| Compound | Space group | Method | Calculated largest spacing between adjacent energy levels near the Fermi level [eV] | Calculated occupied-unoccupied gap [eV] |
|---|---|---|---|---|
| Ag2CdZn3Ga2S8 | P1, No. 1 | HSE | 2.625 | 2.625 |